First-principles data

When Mo8W2Ta (C2/m, monoclinic) is calculated with optB86b-vdW, the density of states within about 0.4 eV of the Fermi level is 0.560 states/eV per atom.
We ran LDA on Ag2HgSiSe2Te2 (Fmm2) and found that its density of states within about 0.4 eV of the Fermi level is 0.147 states/eV per atom.
When W3NbS3Se5 (P3m1, trigonal) ((0001) in-plane biaxial strain of +2%, no out-of-plane cell relaxation) is calculated with HSE06+D3(BJ), the density of states within about 0.4 eV of the Fermi level is 0.203 states/eV per atom.
We ran optB88-vdW on MoNO5 (C2/c, monoclinic) (at 4 gigapascals) and found that its density of states within about 0.4 eV of the Fermi level is 0.361 states/eV per atom, its spin polarisation near the Fermi level is 14.46 % and its largest spin moment on one atom is 0.475 μB.
We ran r2SCAN on ScTi2B6 (P6/mmm) and found that its density of states within about 0.4 eV of the Fermi level is 0.190 states/eV per atom, its shear modulus (Hill average) is 251.3 GPa, its Young's modulus (Hill average) is 556.6 GPa, its elastic constant C11 is 632.8 GPa, its elastic constant C12 is 49.26 GPa and its elastic constant C13 is 85.86 GPa.
When IrMo (Pnma, orthorhombic) (uniaxially strained by -1% along [001]) is calculated with PBEsol, the density of states within about 0.4 eV of the Fermi level is 0.765 states/eV per atom, the energy relative to the unstrained cell is 2.337 meV/atom and the uniaxial stress, positive in tension is -4.707 GPa.
We ran rev-vdW-DF2 on Ga2Sb4N3P3 (P3m1, trigonal) and found that its density of states within about 0.4 eV of the Fermi level is 0.366 states/eV per atom.
We ran vdW-DF-cx on Ti4HfS10 (P-3m1, trigonal) (-3% (0001) biaxial strain) and found that its density of states within about 0.4 eV of the Fermi level is 0.214 states/eV per atom.
We ran rev-vdW-DF2 on Mo3TaS7Te (P3m1, trigonal) (sheared by +6.75% between the [11-20] and [1-100] axes) and found that its density of states within about 0.4 eV of the Fermi level is 0.240 states/eV per atom, its energy relative to the unstrained cell is 19.70 meV/atom and its shear stress is 4.788 GPa.
When AlGa2N2Sb (P63mc, hexagonal) (at 0.5 gigapascals) is calculated with EV93 (remark: doubtful), the density of states within about 0.4 eV of the Fermi level is 0.197 states/eV per atom.
When Pd4Zr2HfAs4 (Pm, monoclinic) is calculated with PBEsol (remark: doubtful: the average over energy may be far from the value at the Fermi level itself, and can even change the other way), the density of states within about 0.4 eV of the Fermi level is 0.251 states/eV per atom.
We ran AM05 on VTiO4 (I41md, tetragonal) (uniaxially strained by +1% along [100]) and found that its density of states within about 0.4 eV of the Fermi level is 0.334 states/eV per atom, its spin polarisation near the Fermi level is 81.02 % and its largest spin moment on one atom is 0.980 μB.